Calculated properties

PBEsol+DMFT run on Ti6PdSb [Pm-3], Co substituting for Pd, 1 in 4 finished: largest lasting moment of a d shell in the paramagnet = 0.189 μB, largest instantaneous moment of a d shell = 1.680 μB
r²SCAN run on IrCo8 [I4/mmm, No. 139] finished: elastic constant C13 = 173.2 GPa, elastic constant C33 = 273.5 GPa, elastic constant C44 = 157.9 GPa, largest spin moment on one atom = 1.993 μB, Poisson's ratio (Hill average) = 0.291, longitudinal speed of sound in a polycrystal = 5.693 km/s
DD-RSH-CAM run on Na2AgTlF6 [R3, No. 146], Tl_Na (q = 0) (site 2 of 2), simulation box of 30 atoms finished: calculated gap between filled and empty levels = 5.232 eV
GGA-PBEsol run on HfZr3MoC5 [R3m, No. 160], O_C (site 3 of 5), 1 of 15 replaced finished: density of states within about 0.4 eV of the Fermi level = 0.257 states/eV per atom